Computed values

Q: What does B3PW91 give for tetragonal scheelite BiVO4?
A: The calculated maximum gap around the Fermi energy is 3.658 eV and the calculated gap between the highest occupied and lowest unoccupied levels is 3.658 eV.

Task: estimate the r2SCAN result for Ca1 Ni2 P4 (100) (space group Fddd) (t_film = 3.8 Å).
Answer: work function φ 4.43 eV

Q: What does PET-OMat-S (machine-learned potential) give for Al8 Fe1 Os2 Ru1 (space group Pm)?
A: The arithmetic mean of the Voigt and Reuss shear moduli is 81.75 GPa, the modulus of elasticity (Hill average) is 209.5 GPa, the Γ-point frequency of the computational cell's topmost phonon branch is 426.3 cm⁻¹, the alloy formation enthalpy from the Pmc21 parent compounds OsRuAl4 and FeOsAl4 is 2.155 meV atom⁻¹, the VRH Poisson's ratio is 0.282 and the longitudinal sound velocity vl (polycrystalline) is 5.998 km/s.

Task: estimate the PBEsol result for ordered Na0.625Li0.375 (space group Im-3m).
Answer: density of states within about 0.4 eV of the Fermi energy 0.485 states/eV per atom

Q: What does r2SCAN give for N1 Sc2 (11-20) (space group R-3m) (t_film = 4.8 Å)?
A: The density of states within about 0.2 eV of the Fermi energy is 1.243 states/eV per atom.

Q: What does PBEsol give for Al2 Si2 Sr3 (010) (space group Immm) (t_film = 9.5 Å)?
A: The density of states within about 0.2 eV of the Fermi energy is 0.583 states/eV per atom.

Q: What does r²SCAN+D3(BJ)-ATM give for a neutral mercury-site vacancy (next to 1 S and 3 Se) in Cd4 Hg3 S6 Se1 (space group R3m) (42-atom cell, μi = μi(pure element))?
A: The formation energy E_f is 2.26 eV.

Task: estimate the r²SCAN+SOC result for ordered Ga0.4Al0.6P0.6Sb0.4 (space group Imm2) (remark: doubtful: it includes the strain energy of another functional's geometry).
Answer: formation energy -0.42 eV per atom